Computed values

| formula | symmetry | system | method | remark | result |
|---|---|---|---|---|---|
| cubic ruthenium aluminide | Pm-3m | step along [011] on the Al-terminated (100) surface, single-layer height, without reconstruction | LDA on rescaled PBEsol geometries | the same calculation in r2SCAN+rVV10 missed its lab check | isolated-ledge energy per unit length extrapolated from vicinal surfaces with 4.2–12.6 Å wide terraces 310.1 meV/Å |
| cubic copper | Fm-3m | ledge along [011] on the (100)-oriented surface, single-layer height, without reconstruction | RPBE on rescaled PBEsol geometries | the same calculation in r2SCAN+rVV10 missed its lab check | isolated-ledge energy per unit length extrapolated from vicinal surfaces with 3.8–13.9 Å wide terraces 45.8 meV/Å |
| cubic molybdenum | Im-3m | [0-11] step (for a miscut toward (100)) on the (211) surface, single-layer height, without reconstruction | r²SCAN+rVV10 on rescaled PBEsol geometries | this method missed its lab check; depends on the convention for the terraces' area, here their perpendicular projection | isolated-ledge energy per unit length extrapolated from vicinal surfaces with 4.5–15.4 Å wide terraces 114.7 meV/Å |
| cubic iridium | Fm-3m | ledge along [011] on the (100)-oriented surface, single-layer height, without reconstruction | PBEsol | the same calculation in r2SCAN+rVV10 missed its lab check; not converged with the slab's thickness or the k-mesh | isolated-ledge energy per unit length extrapolated from vicinal surfaces with 4.1–14.9 Å wide terraces 74.6 meV/Å |